Computed values

When SnMg<sub>2</sub>Ge<sub>2</sub>O<sub>8</sub> (C2/m) is calculated with PBEsol (remark: doubtful: the cell and its end members may not have kept one structure), the ΔH<sub>mix</sub> relative to Mg<sub>2</sub>Ge<sub>3</sub>O<sub>8</sub> (C2/m) and Mg<sub>2</sub>Sn<sub>3</sub>O<sub>8</sub> (C2/m) is 18.89 meV per atom.